Compound	System	Method	Remark	Result
amorphous HfO2 with 6.7 OH/nm²	reaction O-H* + HfCp(NMe2)3 → O-Hf(C5H5)(NMe2)2* + HNMe2 (HfCp(NMe2)3 = (cyclopentadienyl)tris(dimethylamido)hafnium) at a full inhibitor layer of 1-hexyne (bound by BuCCH + OH* → C6H9* + H2O; 5.0 per nm²), less one molecule per cell,, 1.19 nm² cell	ωB97M-V//r2SCAN+rVV10	not checked against measurements; from a constrained structure, not a true saddle; one patch of a glass that a learned potential made	transition-state energy (relative to the separated reactants) 2.23 eV; activation barrier (from the adsorbed state) 3.30 eV; shift of the transition-state energy by the inhibitor (inhibited less uninhibited surface, each at its best site) 4.04 eV
amorphous SiO2 with 4.1 OH/nm²	hydridodimethylaluminium adsorbed on a full inhibitor layer of (dimethylamino)trimethylsilane (bound by SiMe3(NMe2) + H* → SiC3H9* + C2H7N; 2.8 per nm²), less one molecule per cell,, 1.45 nm² cell, gas at 10 Pa	transition-state theory on HSE06-D3(BJ)//r2SCAN+rVV10	not checked against measurements; one patch of a glass that a learned potential made; the slab has a lower form; with estimated vibrations	log10 of the equilibrium fractional coverage by the intact molecule, ignoring reactions (250 °C) -5.5
wurtzite CoO(0001) with 5.7 bridging OH per nm² (a model of cobalt's native oxide)	tricarbonyl(trimethylenemethane)ruthenium adsorbed on a full inhibitor layer of ethanol (bound by EtOH + OH* → C2H5O* + H2O; 5.7 per nm²), 1.40 nm² cell, gas at 10 Pa	transition-state theory on HSE06-D3(BJ)//r2SCAN+rVV10	not checked against measurements; with estimated vibrations	log10 of the equilibrium fractional coverage by the intact molecule, ignoring reactions (250 °C) -10.9
Cu(100) (clean surface)	reaction [C6H6N]* + MoCl5 → Cl* + [C6H6N]MoCl4* at a full inhibitor layer of aniline (bound by aniline → C6H6N* + ½ H2; 3.9 per nm²), 1.01 nm² cell, gas at 10 Pa	transition-state theory on optB88-vdW//r2SCAN+rVV10	not checked against measurements; from a constrained structure, not a true saddle; the top may be a constrained point on the way into the layer; with estimated vibrations	log10 of the reverse rate constant in s⁻¹ (400 °C) -5.8; log10 of the reaction probability per collision (400 °C) -11.3
W(110) (clean surface)	reaction WOCl4 → WOCl4* (between the inhibitors) at a full inhibitor layer of butanethiol (bound by BuSH → C4H9S* + ½ H2; 6.1 per nm²), less one molecule per cell,, 1.48 nm² cell	rev-vdW-DF2//r2SCAN+rVV10	not checked against measurements; a lower path may exist; its electronic state is in doubt; the inhibitors move aside, over an unknown barrier; the reference layer relaxed to a lower form; the top may be a constrained point on the way into the layer	transition-state energy (relative to the separated reactants) -1.29 eV
clean TiN (100) facet	tricarbonyl(trimethylenemethane)ruthenium adsorbed on a full inhibitor layer of diethyl sulfide (bound by Et2S → C2H5S* + C2H5*; 2.2 per nm²), less one molecule per cell,, 1.78 nm² cell	transition-state theory on rev-vdW-DF2//r2SCAN+rVV10	not checked against measurements; with estimated vibrations	Arrhenius activation energy of molecular desorption (250 °C) 0.91 eV; log10 of the rate constant of molecular desorption in s⁻¹ (150 °C) 8.5; log10 of the rate constant of molecular desorption in s⁻¹ (250 °C) 10.6; log10 of the rate constant of molecular desorption in s⁻¹ (350 °C) 12.0
Ru(0001) (clean surface)	reaction Ru(acac)3 → C15H20O6Ru* + H* (by C-H scission; Ru(acac)3 = tris(acetylacetonato)ruthenium) at a full inhibitor layer of acetic acid (bound by AcOH → C2H3O2* + ½ H2; 7.6 per nm²), less one molecule per cell,, 1.57 nm² cell, gas at 10 Pa	transition-state theory on r2SCAN+rVV10	not checked against measurements; with estimated vibrations	Arrhenius activation energy of the reaction from the adsorbed state (250 °C) 1.08 eV; log10 of the prefactor of the reaction from the adsorbed state in s⁻¹ (250 °C) 9.0; log10 of the rate constant of the reaction from the adsorbed state in s⁻¹ (250 °C) -1.4; log10 of the reverse rate constant in s⁻¹ (250 °C) 8.0; log10 of the reaction probability per collision (250 °C) -11.2
(2×1)-reconstructed Si(100) with each dimer capped by one NH2 and one H (NH2 groups all on the same side of the row)	bis(ethylcyclopentadienyl)ruthenium adsorbed on a full inhibitor layer of butanethiol (bound by BuSH + NH2* → C4H9S* + NH3; 3.4 per nm²), less one molecule per cell,, 1.18 nm² cell	transition-state theory on rev-vdW-DF2//r2SCAN+rVV10	not checked against measurements; crowded by its periodic images; with estimated vibrations	Arrhenius activation energy of molecular desorption (250 °C) 0.95 eV; log10 of the rate constant of molecular desorption in s⁻¹ (150 °C) 6.9; log10 of the rate constant of molecular desorption in s⁻¹ (250 °C) 9.1; log10 of the rate constant of molecular desorption in s⁻¹ (350 °C) 10.6